DFT results

YHf2N3 (10-11) surface in P-3m1; DFT (r2SCAN); work function Φ 2.54 eV
LuCu4In (10-10) surface in P63mc; DFT (r2SCAN); work function Φ 4.05 eV
AlB2-type ScB2 (10-12) surface; DFT (r2SCAN); work function Φ 3.87 eV; vs observed: ScB2 (P6/mmm): work function 2.8 eV (Richardson value, stabilized emission, A = 4.6 A/cm2/K2, thermionic emission)
LaY2Te4 in Cmcm, (130) surface; r²SCAN+rVV10; work function Φ 3.17 eV
Ba3LaTl4 (104) surface in P4/mmm; DFT (r2SCAN); work function Φ 2.86 eV
Ti5CuBi3 (10-10) surface in P63/mcm; DFT (r2SCAN); work function Φ 4.19 eV
CsCrN2 in Fd-3m, (110) surface; DFT (r2SCAN); work function Φ 1.57 eV
La6HfO12 in R-3, (31-42) surface; DFT (r2SCAN); work function Φ 4.45 eV
TmScIn (21-30) surface in P63/mmc; DFT (r2SCAN); work function Φ 3.49 eV
In5Bi2Te in I4/mcm, (310) surface; r²SCAN+rVV10; work function Φ 4.35 eV
Nb2CuSi2 (011) surface in Immm; DFT (r2SCAN); work function Φ 4.49 eV
C40 TaSi2 (10-11) surface in P6422; DFT (r2SCAN); work function Φ 4.66 eV; vs observed: TaSi2 (P6222): work function 4.71 eV (298 K)
VO2 (010) surface in C2; DFT (r2SCAN); work function Φ 4.97 eV; vs observed: VO2 (P21/c): work function 4.81 eV
MnNi6As (201) surface in P4/mmm; r²SCAN+rVV10; work function Φ 4.85 eV
half-Heusler MnAuSn (310) surface; DFT (r2SCAN); work function Φ 4.42 eV
Sc3Mo4 (001) surface in I4/mmm; DFT (r2SCAN); work function Φ 3.01 eV
NiPdSi2 (11-1) surface in P21/m, no spin; DFT (r2SCAN); work function Φ 4.82 eV
WRu3 (10-10) surface in P63/mmc; DFT (r2SCAN); work function Φ 4.76 eV
YAu in Cmcm, (010) surface; DFT (r2SCAN); work function Φ 3.35 eV
Li2Y4InGe4 in C2/m, (311) surface; DFT (r2SCAN); work function Φ 3.63 eV
HfTiN (100) surface in Cmmm; DFT (r2SCAN); work function Φ 3.62 eV
hexagonal Sb2Te in P-3m1, (01-11) surface; r²SCAN+rVV10; work function Φ 4.28 eV
KBa4O5 in I4/m, (100) surface; r²SCAN+rVV10; work function Φ 3.24 eV
Ca4Ni2RuC5 (001) surface in C2/m; DFT (r2SCAN); work function Φ 2.22 eV
Ta5V (010) surface in Cmmm; DFT (r2SCAN); work function Φ 4.84 eV
CsCl-type HfRh (221) surface; DFT (r2SCAN); work function Φ 3.67 eV
TmMn6Al6 (310) surface in Imm2; DFT (r2SCAN); work function Φ 4.29 eV
Ta5W4 (110) surface in I4/mmm; DFT (r2SCAN); work function Φ 4.87 eV
Sc2GaP (010) surface in Cmcm; DFT (r2SCAN); work function Φ 3.94 eV
Y5SiS4 (310) surface in I4/m; DFT (r2SCAN); work function Φ 2.58 eV
Cu2Al (103) surface in I4/mmm; DFT (r2SCAN); work function Φ 4.81 eV
TiMoTc2 (331) surface in Fm-3m; DFT (r2SCAN); work function Φ 4.18 eV